Simulation summary

Q: What does transition-state theory with Eckart tunneling on CCSD(T)//ωB97X-D3(BJ) give for the gas-phase ligand-exchange reaction In(CH₃)₃ + SiH₂Cl₂ → In(CH₃)₂Cl + SiH₂ClCH₃ (remark: not checked against measurements; its basis overbinds saddles with such heavy atoms, so the barrier is probably too low)?
A: The log10(k_∞/cm³ molecule⁻¹ s⁻¹) at 100 °C is -26.2, the log10(k_∞/cm³ molecule⁻¹ s⁻¹) at 200 °C is -24.0, the log10(k_∞/cm³ molecule⁻¹ s⁻¹) at 300 °C is -22.4 and the log10(k_∞/cm³ molecule⁻¹ s⁻¹) at 400 °C is -21.3.

Task: estimate the transition-state theory with Eckart tunneling on ωB97M-V//ωB97X-D3(BJ) result for the gas-phase oxidative addition Ir(acac)(cod) + HCl → IrH(acac)(cod)Cl (acac: acetylacetonate, cod: 1,5-cyclooctadiene) (remark: this method missed its lab check on rates; may be far slower at low pressure).
Answer: log10(k_∞/cm³ molecule⁻¹ s⁻¹) at 100 °C -18.9, log10(k_∞/cm³ molecule⁻¹ s⁻¹) at 200 °C -17.7, log10(k_∞/cm³ molecule⁻¹ s⁻¹) at 300 °C -17.0 and log10(k_∞/cm³ molecule⁻¹ s⁻¹) at 400 °C -16.4